Simulation summary

crystal; space group; case; measured; method; remark; result
cubic iron disulfide; -; r²SCAN-relaxed geometry; -; G0W0 from r2SCAN; -; theoretical least direct gap 1.06 eV
amorphous SiO2/Ti3Pt interface; -; -; -; r²SCAN; a learned potential made the glass; unrelaxed work of separation 2.285 J/m²
EuBa8B6N12; Pm-3m; -; -; r2SCAN+U; -; "Curie temperature 0.85 K; mean field temperature 1.2 K; Curie Weiss temperature 1.2 K; magnon bandwidth 0.17 meV; spin wave stiffness 0.92 meV Å²; exchange stiffness 0.01 pJ/m"
PtMn2MoN; P4/mmm; -; -; r2SCAN + SOC; -; "orbital moments (spins along c, Mn) 0.007 μB; orbital moments (spins along a, Mn) 0.023 μB"
alpha-germanium selenide; Pnma; geometry optimized at the r²SCAN+rVV10 level; band gap = 1.16 eV (orthorhombic); G0W0 and the Wannier-Mott model, for the lowest exciton, which may be dark or indirect; with the binding by the Wannier–Mott model; theoretical optical gap 1.50 eV
hexagonal antiperovskite Ba3SbN; -; point defect Sb_i; -; DD-RSH-CAM; -; "transition level above valence band (+2/+1) 0.04 eV; transition level below conduction band (+2/+1) 1.46 eV; transition level above valence band (+1/-1) 0.49 eV; transition level below conduction band (+1/-1) 1.01 eV"
Ni7Fe5; C2/m; -; -; r2SCAN + SOC; -; "magnetic anisotropy constant 0.25 MJ/m³; magnetic anisotropy energy 0.017 meV per magnetic atom; magnetic anisotropy field 0.37 T; magnetic hardness parameter 0.33; bound on the energy product 385 kJ/m³"
CuSbS3; R-3; point defect Cu_Sb; -; DD-RSH-CAM; further charges may be stable; "transition level above valence band (0/-1) 0.17 eV; transition level below conduction band (0/-1) 0.94 eV"
HfO2; Pca21; V on Hf's site, in the growth that favours it most; -; r2SCAN with HSE06 band edges; further charges may be stable; formation energy with Fermi level in mid gap 0.66 eV
Ag2SiS3; P2_1/c; -; -; r2SCAN + SOC; -; undoped Seebeck coefficient with scattering by density of states (900 K) -998 μV/K
HgCu2Rb3F9; C2; -; -; r2SCAN+U; -; "field gradient Vzz (Hg) -4.85 ×10²¹ V/m²; field gradient's asymmetry (Hg) 0.99"
Al4IrCa; Pmma; -; -; r²SCAN; -; "quadrupole coupling size (Ir) 133 MHz; highest NQR line (Ir) 69.9 MHz"
In3PO4; P6_3; point defect Cl_O, crystallographic site 6c, frac. coords. [0.13, 0.55, 0.62]; -; HSE06; -; "transition level above valence band (+1/-1) 0.58 eV; transition level below conduction band (+1/-1) 0.61 eV"
AgAu2Zn; Immm; -; -; r²SCAN; -; "field gradient Vzz (Au) -7.03 ×10²¹ V/m²; field gradient's asymmetry (Au) 0.59; quadrupole coupling size (Au) 93.0 MHz; highest NQR line (Au) 49.2 MHz"
WRhPt; Imm2; -; -; r²SCAN; -; "field gradient's asymmetry (W) 0.49; field gradient Vzz (Pt) -7.22 ×10²¹ V/m²; field gradient's asymmetry (Pt) 0.72"
Zn4Au3Pt2; C2/m; -; -; r²SCAN; -; "field gradient Vzz (Pt) 12.8 ×10²¹ V/m²; field gradient's asymmetry (Pt) 0.18"
NaBa3N; P63/mmc; -; -; r2SCAN+rVV10; -; magnetic moment 0.0 μB/atom
Hg3Zr; Pm-3m; -; -; r²SCAN; -; "field gradient Vzz (Hg) 22.5 ×10²¹ V/m²; field gradient's asymmetry (Hg) 0.00; quadrupole coupling size (Hg) 211 MHz; highest NQR line (Hg) 105 MHz"
Hg2SeS; I-42d; -; -; r2SCAN+rVV10; -; "field gradient Vzz (Hg) -3.19 ×10²¹ V/m²; field gradient's asymmetry (Hg) 0.95; quadrupole coupling size (Hg) 29.8 MHz; highest NQR line (Hg) 17.0 MHz"
Sr-terminated SrVO3(001) (cubic perovskite type) covered by Ga(010); -; -; -; r2SCAN+rVV10; -; spacing 3.13 Å
PtSi3P2; P1; -; -; r2SCAN + SOC; The undoped crystal's own electrons and holes change the coefficient by 10 μV/K or more up to 10¹⁹ per cm³ at 900 K, and the second set's often at heavier doping and lower temperature too. Those values hang on the gap, and on giving electrons and holes the same relaxation time. r2SCAN usually makes a gap too narrow. HSE06 gives these bands a gap of 1.00 eV; "undoped conductivity over relaxation time (best conducting, 300 K) 3.3e-06 ×10¹⁸ per Ω m s; undoped conductivity over relaxation time (second, 300 K) 3e-06 ×10¹⁸ per Ω m s"
Ga3Sr; P6_3/mmc; -; -; r²SCAN; -; daylight through a 10 nm film 22 %
Zn4IrCa; Pmma; -; -; r²SCAN; -; "quadrupole coupling size (Ir) 268 MHz; highest NQR line (Ir) 135 MHz"
alpha-WLa2O6; -; point defect W_La, site 4b, x/a = 0.16, y/b = 0.01, z/c = 0.51; -; r2SCAN with HSE06 band edges; further charges may be stable; "transition level below conduction band (+3/+2) 1.03 eV; transition level below conduction band (+2/+1) 0.64 eV"
Ba2TeSe3; Immm; mobile holes (h⁺); -; r2SCAN + SOC; The undoped crystal's own electrons and holes change the coefficient by 10 μV/K or more up to 10²¹ per cm³ at 300 K, up to 10²¹ at 600 K and up to 10²¹ at 900 K, and the second set's often at heavier doping and lower temperature too. Those values, of which some even have their sign reversed, hang on the overlap, and on giving electrons and holes the same relaxation time. r2SCAN can close a real gap. HSE06 gives these bands no gap; Seebeck coefficient at 900 K (doping 1e+19 per cm³) -3 μV/K
IrNi2Sb6; P-31m; -; -; r²SCAN; -; "quadrupole coupling size (Ir) 78.9 MHz; highest NQR line (Ir) 39.4 MHz"
CuCaN; P4_2/mmc; -; -; HSE06 + SOC; -; undoped Seebeck coefficient (900 K) -447 μV/K
strontium magnesium fluoride; Cmc2_1; point defect Sc_Mg, under the most favorable growth conditions for the defect; -; r2SCAN with HSE06 band edges; -; formation energy with Fermi level at valence band top (charge 0) 1.15 eV
monoclinic Cu2SiS3; Cc; -; -; r²SCAN; -; hole polaron mass 0.94 m_e
Sn4AuSb; Cmcm; -; -; r²SCAN; -; "field gradient Vzz (Au) -8.30 ×10²¹ V/m²; field gradient's asymmetry (Au) 0.22; quadrupole coupling size (Au) 110 MHz; highest NQR line (Au) 55.4 MHz"
Tl3BSe3; P21/m; Tl on Se's site, site 2e at 0.31 0.25 0.55; -; HSE06; -; "transition level above valence band (+3/+1) 0.51 eV; transition level below conduction band (+3/+1) 0.72 eV"
Zr3Mn2Pt; P4/mmm; -; -; r²SCAN; -; "Neel temperature 929 K; mean field temperature 1390 K; Curie Weiss temperature 1370 K; magnon bandwidth 472 meV"